Computed values

orthorhombic Cu1 Hg1 I1 S1 (Pna21) was studied in GGA-PBE, where its heat of formation equals -0.22 eV per atom. Within GGA-PBE, orthorhombic Ir1 La2 Si3 (Fmmm) is found to have a heat of formation of -0.90 eV per atom. Within r²SCAN+U, Ca7Fe2O9 (Imm2) is found to have a heat of formation of -2.84 eV per atom. CoOsAl2 (Fm-3m) was studied in r²SCAN, where its heat of formation equals -0.50 eV per atom.